Computed values

HSE12s predicts that SrAu2In2 (space group P4/nmm) has a mean density of states in a window of roughly ±0.2 eV centred on E_F of 0.408 states/eV per atom.
r²SCAN predicts that GeSi₅V₃ (space group C2, monoclinic) has a mean density of states in a window of roughly ±0.2 eV centred on E_F of 0.545 states/eV per atom, a Hill shear modulus of 154.6 GPa, an aggregate Young's modulus Y (VRH) of 361.0 GPa, a Poisson's ratio (Hill) of 0.167, a longitudinal sound velocity v_l (polycrystalline) of 8.567 km s⁻¹ and a transverse acoustic velocity v_T in polycrystalline form of 5.416 km s⁻¹.
HSE03 predicts that Ti3MoC4 (space group R-3m) has a mean density of states in a window of roughly ±0.2 eV centred on E_F of 0.202 states/eV per atom.
rSCAN predicts that SbVZr (space group I4/mmm, tetragonal) has a mean density of states in a window of roughly ±0.2 eV centred on E_F of 0.577 states/eV per atom.
WC gives β-MoGe2 (space group I4/mmm) a mean density of states in a window of roughly ±0.2 eV centred on E_F of 0.243 states/eV per atom and a Fermi-surface average of v_F of 3.947 10⁵ m/s.
BLYP gives FeGaIr₂ (space group Fm3̄m, cubic) (at 6 GPa) a mean density of states in a window of roughly ±0.2 eV centred on E_F of 0.750 states/eV per atom, a Fermi-surface average of v_F of 2.292 10⁵ m/s, a degree of spin polarisation around E_F of -75.14 % and a highest spin moment of any atom of 3.122 μB.
HSE03+SOC gives Al₂BaIn₆ (space group P4/mmm, tetragonal) (remark: doubtful) a mean density of states in a window of roughly ±0.2 eV centred on E_F of 0.528 states/eV per atom.
GGA-PBEsol gives Nb₅NiPtTi (space group Pmm2, orthorhombic) (under biaxial strain of +1.5% in the (100) plane, other dimensions fixed) a mean density of states in a window of roughly ±0.2 eV centred on E_F of 0.841 states/eV per atom, a total energy per atom referenced to zero strain of 10.77 meV atom⁻¹ and a half-trace of the in-plane stress tensor (compression negative) of 6.842 GPa.
r²SCAN gives MoN (space group P6₃/mmc, hexagonal) (uniaxial strain ∥ [11̄00]: +0.8%) a mean density of states in a window of roughly ±0.2 eV centred on E_F of 0.362 states/eV per atom, a total energy per atom referenced to zero strain of 1.060 meV atom⁻¹ and a uniaxial normal stress (compression negative) of 4.190 GPa.
r²SCAN predicts that Te₄Ti₅ (space group I4/m, tetragonal) (at 1 GPa) (remark: doubtful: the average over energy may be far from the value at the Fermi level itself, and can even change the other way) has a mean density of states in a window of roughly ±0.2 eV centred on E_F of 0.710 states/eV per atom.
LAK gives C₂Se₂SnTi₃ (space group P3m1, trigonal) a mean density of states in a window of roughly ±0.2 eV centred on E_F of 0.372 states/eV per atom.
rev-vdW-DF2 predicts that 1T-Nb2CS2 (space group P-3m1) has a mean density of states in a window of roughly ±0.2 eV centred on E_F of 0.288 states/eV per atom.
r²SCAN predicts that Am₂BrClO₂ (space group P4mm, tetragonal) (remark: doubtful) has a mean density of states in a window of roughly ±0.2 eV centred on E_F of 0.705 states/eV per atom and a degree of spin polarisation around E_F of 100 %.
HSE predicts that PdNi3B2 (space group Fmm2) (+2% uniaxial strain along [100]) has a mean density of states in a window of roughly ±0.2 eV centred on E_F of 0.343 states/eV per atom.
r²SCAN+D3(BJ) gives GaNaSSe (space group P3m1, trigonal) a mean density of states in a window of roughly ±0.2 eV centred on E_F of 1.116 states/eV per atom and a Fermi-surface average of v_F of 2.133 10⁵ m/s.
HSE gives CaEuFe4Si4 (space group Cmmm) (-2% biaxial strain in the (010) plane) a mean density of states in a window of roughly ±0.2 eV centred on E_F of 0.306 states/eV per atom, a degree of spin polarisation around E_F of 25.07 % and a highest spin moment of any atom of 6.854 μB.
GGA-PBEsol predicts that VCo3 (space group Pm-3m) has a mean density of states in a window of roughly ±0.2 eV centred on E_F of 0.812 states/eV per atom and a Fermi-surface average of v_F of 2.860 10⁵ m/s.
r²SCAN gives VW₃ (space group Immm, orthorhombic) (-0.8% biaxial strain parallel to (010)) a mean density of states in a window of roughly ±0.2 eV centred on E_F of 0.378 states/eV per atom, a Fermi-surface average of v_F of 7.151 10⁵ m/s, a total energy per atom referenced to zero strain of 3.062 meV atom⁻¹ and a half-trace of the in-plane stress tensor (compression negative) of -3.895 GPa.
HSE gives Cu3AuZn (space group C2/c) a mean density of states in a window of roughly ±0.2 eV centred on E_F of 0.228 states/eV per atom.
AM05 predicts that AuGaSc (space group P6̄m2, hexagonal) has a mean density of states in a window of roughly ±0.2 eV centred on E_F of 0.642 states/eV per atom and a Fermi-surface average of v_F of 4.561 10⁵ m/s.
GGA-PBEsol predicts that Co₂GeSi (space group Pmma, orthorhombic) (in the unit cell of Pt₂GeSi) has a mean density of states in a window of roughly ±0.2 eV centred on E_F of 1.395 states/eV per atom, a degree of spin polarisation around E_F of -80.06 % and a highest spin moment of any atom of 0.783 μB.
LDA predicts that KTe₆U₂ (space group Immm, orthorhombic) has a mean density of states in a window of roughly ±0.2 eV centred on E_F of 1.954 states/eV per atom, a degree of spin polarisation around E_F of 92.72 % and a highest spin moment of any atom of 1.831 μB.
r²SCAN gives Hf₂NbSe₂Te₄ (space group P3m1, trigonal) a mean density of states in a window of roughly ±0.2 eV centred on E_F of 0.544 states/eV per atom.
AM05 predicts that La₄O₃ (space group I4/mmm, tetragonal) (-1% biaxial strain parallel to (001)) has a mean density of states in a window of roughly ±0.2 eV centred on E_F of 0.636 states/eV per atom.